We ran DFT-r2SCAN on CaMgAu (P4/nmm) and found that its interband contribution to ε$_2$ at 0.5 eV is 60, its interband contribution to ε$_2$ at 0.75 eV is 22, its interband contribution to ε$_2$ at 1 eV is 21, its interband contribution to ε$_2$ at 1.25 eV is 23, its interband contribution to ε$_2$ at 1.5 eV is 16 and its interband contribution to ε$_2$ at 2 eV is 13.
When CaY2In9 (P4/mmm) is calculated with DFT-r2SCAN, the interband contribution to ε$_2$ at 3 eV is 8.7 and the interband contribution to ε$_2$ at 5 eV is 6.4.